Calculated properties

AlB2 (P6/mmm, #191), substitutional Mn impurity at the Al site, 1 in 24 / MACE-MPA-0 (machine-learned potential) / substitutional energy -0.57 eV
stannite ZnCu2GeSe4 (I-42m, #121), substitutional Sb impurity at the Zn site, 1 in 4 / vdW-DF2 / substitutional energy 1.86 eV
CdI2-type ZrTe2, substitutional Cu impurity at the Zr site, 1 in 9 / PET-OMat-S (machine-learned potential) (remark: doubtful: it includes the strain energy of another functional's geometry) / substitutional energy 3.72 eV
Ni5Co6Ir (Cmmm, #65), substitutional Cu impurity at the Co site (next to 4 Co, 2 Ir and 6 Ni), 1 in 18 / PET-OMat-S (machine-learned potential) / substitutional energy 0.20 eV
WC-type RuB, substitutional Ir impurity at the Ru site, 1 in 18 / PBEsol / substitutional energy 0.07 eV
In2AgZr (P4/mmm, #123), substitutional Hf impurity at the Zr site, 1 in 8 / r2SCAN (remark: doubtful) / substitutional energy 0.58 eV
NiPd2Pt2Co3 (P-4m2, #115), substitutional Cu impurity at the Co site (site 3 of 3), 1 in 12 / r2SCAN / substitutional energy -0.09 eV
Hg2SiS4 (I-4, #82), substitutional Bi impurity at the Hg site (site 2 of 2), 1 in 10 / HSE06 (remark: doubtful: it includes the strain energy of another functional's geometry) / substitutional energy 1.95 eV
SnGa2Mg3O8 (Cm, #8), substitutional Cu impurity at the Mg site (site 1 of 3), 1 in 6 / HSE06 (remark: doubtful: it includes the strain energy of another functional's geometry) / substitutional energy 4.67 eV
Ir3Mo (P63/mmc, #194), substitutional Sb impurity at the Mo site, 1 in 6 / HSE06 / substitutional energy 1.59 eV
TiSiO4 (F-43m, #216), substitutional Al impurity at the Si site, 1 in 4 / WC (remark: doubtful: it includes the strain energy of another functional's geometry) / substitutional energy 2.43 eV
AlFe3 (P4/mmm, #123), substitutional Ni impurity at the Fe site (next to 2 Al and 12 Fe), 1 in 24 / SevenNet-0 (machine-learned potential) (remark: doubtful: it relaxed to a cell whose proportions differ from the given one's by over 8%) / substitutional energy -0.21 eV
La2BiO2 (I4/mmm), Cd substituting for Bi, 1 in 5 / PET-OMat-S (machine-learned potential) / substitutional energy 0.72 eV
PtS (P42/m, #84), substitutional Mg impurity at the Pt site (site 3 of 3), 1 in 16 / PBEsol / substitutional energy -1.50 eV
MgLaNi4 (F-43m), Zn substituting for Mg, 1 in 4 / SCAN (remark: doubtful: it includes the strain energy of another functional's geometry) / substitutional energy 0.21 eV
GaAl2P3 (Pm), S substituting for P (site 4 of 6), 1 in 12 / LDA (remark: doubtful: it includes the strain energy of another functional's geometry) / substitutional energy 0.13 eV